Computed values

CoF3 (P4/mbm) by r²SCAN+U (remark: has imaginary modes; without LO-TO splitting) -> highest phonon wavenumber at q = 0 (without LO–TO splitting) 630 cm^-1
sodium aurate (Cmcm) by DFT (r2SCAN) -> frequency of the most intense IR-active phonon 557 cm^-1, intensity of the strongest IR band 1078 km/mol, total intensity of the IR-active modes 1616 km/mol, maximum polar-mode LO frequency ω_LO 690 cm^-1
AgAsO4 (C2/c), at 600 K by DFT (r2SCAN) -> lattice thermal conductivity along the a axis within a single 100 nm grain 4.7 W/m-K, grain-interior phonon thermal conductivity parallel to b at 100 nm grain size 1.6 W/m-K, lattice thermal conductivity along the c axis within a single 100 nm grain 3.9 W/m-K
BaTe3O7 (P2_1/c) by hybrid DFT (HSE06) -> electronic contribution to the dielectric constant 3.93, refr. index 1.98, refractive index anisotropy (Δn) 0.179, below-bandgap Fresnel reflectance 0.108, high-frequency polarizability α_∞ 21.6 Å³ per formula unit